Simulation summary

amorphous oxide with a metal composition of In:Ga:Zn = 3:2:1, O atom (neighbours Zn at 2.06 Å (which has 5 O), In at 2.12 Å (4 O), In at 2.19 Å (5 O), In at 2.26 Å (6 O); 2.67 Å from the defect) at an O vacancy (charge +1; the missing O was bonded to 3 In; nearest metals In at 2.1 Å, In at 2.2 Å, In at 2.3 Å, Ga at 3.0 Å and Ga at 3.4 Å) / DFT (r2SCAN) (remark: a learned potential made the glass; it may ionize in a larger cell; this form is never the stable one in HSE06) / s-projected atomic spin population (PAW sphere): 0.006 electrons / p-orbital spin population in the atom's PAW sphere: 0.057 electrons
amorphous InGaZnO4 (cooled at 3 K/ps), Ga atom (neighbours O at 1.83, 1.91, 1.91, 1.99 and 2.13 Å; H at 2.13 Å; nearest metal Ga at 2.89 Å; 2.13 Å from the defect) at interstitial H (charge 0; as H on metal; nearest metals In at 2.0 Å, Ga at 2.1 Å, Ga at 2.7 Å, Ga at 2.7 Å and In at 2.8 Å) / LAK on r2SCAN geometries (remark: a learned potential made the glass; the structure isn't a minimum in HSE06; this form is never the stable one in HSE06) / s-projected atomic spin population (PAW sphere): -0.004 electrons / p-orbital spin population in the atom's PAW sphere: -0.005 electrons / d spin density integrated over the atom's PAW sphere: 0.006 electrons
amorphous Ga₂O₃ (a-Ga₂O₃), O atom (neighbours Ga at 1.77 Å (which has 4 O), Ga at 1.78 Å (3 O); 3.28 Å from the defect) at an O vacancy (charge +1; the missing O was bonded to 4 Ga; nearest metals Ga at 1.7 Å, Ga at 2.1 Å, Ga at 2.2 Å, Ga at 2.3 Å and Ga at 3.3 Å) / LAK on r2SCAN geometries (remark: a learned potential made the glass; this form is never the stable one in HSE06) / s-projected atomic spin population (PAW sphere): 0.003 electrons / p-orbital spin population in the atom's PAW sphere: 0.050 electrons
amorphous gallium-zinc oxide (1:5 Ga:Zn), Zn atom (neighbours O at 1.90, 1.94, 2.04 and 2.16 Å; nearest metal Zn at 3.15 Å; 5.84 Å from the defect) at an O vacancy holding one H (charge 0; as H on metal; the missing O was bonded to 5 Zn; nearest metals Zn at 2.0 Å, Zn at 2.2 Å, Zn at 2.2 Å, Zn at 2.4 Å and Zn at 2.4 Å) / DFT (r2SCAN) (remark: a learned potential made the glass; it may ionize in a larger cell; this form is never the stable one in HSE06) / s-projected atomic spin population (PAW sphere): 0.005 electrons / p-orbital spin population in the atom's PAW sphere: 0.002 electrons / d spin density integrated over the atom's PAW sphere: 0.001 electrons